Computed values

compound  method  remark  energy barrier for interstitial carbon migration parallel to [1-10] [eV]  energy barrier for interstitial carbon migration parallel to [33-2] [eV]
grain-boundary diffusion of C along the Σ11 (113)[1-10] symmetric tilt boundary of fcc Rh  r2SCAN  this method missed its lab check  1.18  1.31